Simulation summary

- C$_{6}$H$_{6}$* → cyclo[CCHCHCHCHCH]* + H* on the Ru(0001) surface: r²SCAN+rVV10//rev-vdW-DF2 (remark: the same calculation in rev-vdW-DF2 missed its lab check) activation energy (E$_{a}$) relative to the adsorbed reactant state 0.86 eV, TS energy vs. gas-phase reactant -1.97 eV
- the reaction Al(CH3)3I* → Al(CH3)2I* + CH3* on Mo(110): rev-vdW-DF2 (remark: this method missed its lab check; an adsorbate has partly split; a pose with a barely broken bond is lower; a reactant or product has no intact minimum; further bonds break past the saddle) activation energy (E$_{a}$) relative to the adsorbed reactant state 0.36 eV